{"formula": "Sr6Ag16N", "sg": "Im-3m", "xc": "r2SCAN", "atomic volume [Å³/atom]": 22.0}
{"formula": "K3Sr2TaO6", "sg": "C2/m", "xc": "r2SCAN", "valence-band separation Ev1 − Ev2 [eV]": 0.01}
{"formula": "Rb2ScF5", "sg": "C2/m, #12", "xc": "r2SCAN", "Rb 4p orbital occupancy per atom": 6.0, "centroid of the occupied Rb 4p PDOS (E_VBM = 0) [eV]": -6.52, "Sc 3d orbital occupancy per atom": 1.0, "centroid of the occupied Sc 3d PDOS (E_VBM = 0) [eV]": -1.57, "F 2p orbital occupancy per atom": 5.7, "centroid of the occupied F 2p PDOS (E_VBM = 0) [eV]": -0.84}
{"formula": "La3BiNTe", "sg": "P2_1/m, #11", "xc": "r2SCAN+rVV10", "PDOS(EF) of tellurium 5p orbitals per eV per atom of Te": 0.059}
{"formula": "Y3HfAs4", "sg": "Cmmm", "xc": "r2SCAN", "average interband ε₂ between 800 and 2500 nm": 3.4}
{"formula": "Sr5Ga9", "sg": "R-3m, #166", "xc": "r2SCAN", "real part of the dielectric constant at a wavelength of 633 nm": -2.3, "ε2 at 633 nm": 24}
{"formula": "NaV2O5", "sg": "Pmn2_1, #31", "xc": "r2SCAN+U", "stiffness coefficient c44 [GPa]": 27.9, "stiffness coefficient c55 [GPa]": 70.7, "stiffness coefficient c66 [GPa]": 29.7}
{"formula": "Na4(O2)F5", "sg": "C2/m, #12", "xc": "HSE06", "calculated band-gap energy [eV]": 2.08}